Calculated properties

Q: What does r2SCAN give for ScPdZn in I4mm, #107?
A: The L* is 73, the CIE 1976 a* coordinate is -3, the b* is 7 and the CIE 1976 a,b chroma is 7.

Task: estimate the r2SCAN result for Ba2NiIr3Sn4 in P-4m2.
Answer: L* 80, CIE 1976 a* coordinate -3, b* 10 and CIE 1976 a,b chroma 11

Task: estimate the r2SCAN result for ordered Ta0.2Nb0.8C in Immm, #71.
Answer: L* 72, CIE 1976 a* coordinate 3, b* 13 and CIE 1976 a,b chroma 13

Q: What does r2SCAN give for Ag5In2O6 in P-31m, #162?
A: The L* is 52, the CIE 1976 a* coordinate is -1, the b* is -2 and the CIE 1976 a,b chroma is 2.

Task: estimate the r2SCAN result for Zr3CSe3 in P2_1/m, #11.
Answer: L* 67, CIE 1976 a* coordinate 3, b* 5 and CIE 1976 a,b chroma 6

Q: What does r2SCAN give for PdSn4 in P4/nbm?
A: The L* is 89, the CIE 1976 a* coordinate is -1, the b* is 3 and the CIE 1976 a,b chroma is 3.

Task: estimate the r2SCAN result for ZrRhGe2 in Pbam, #55.
Answer: L* 75, CIE 1976 a* coordinate 0.00, b* 0.00 and CIE 1976 a,b chroma 0.00

Task: estimate the r2SCAN result for BaAu2InGe in P4/nmm, #129.
Answer: L* 80, CIE 1976 a* coordinate 0.00, b* 8 and CIE 1976 a,b chroma 8

Q: What does r2SCAN give for LaZn3Ga in I4mm, #107?
A: The L* is 79, the CIE 1976 a* coordinate is -1, the b* is 0.00 and the CIE 1976 a,b chroma is 1.

Task: estimate the r2SCAN+rVV10 result for PuBr2 in P-3m1.
Answer: L* 40, CIE 1976 a* coordinate 11, b* 5 and CIE 1976 a,b chroma 12

Q: What does r2SCAN give for Mg3AgAu in Pm-3m, #221?
A: The L* is 95, the CIE 1976 a* coordinate is -3, the b* is 6 and the CIE 1976 a,b chroma is 6.

Task: estimate the r2SCAN result for ordered Mg7Sn0.5Si0.5 in P-6m2, #187.
Answer: L* 94, CIE 1976 a* coordinate 0.00, b* 0.00 and CIE 1976 a,b chroma 0.00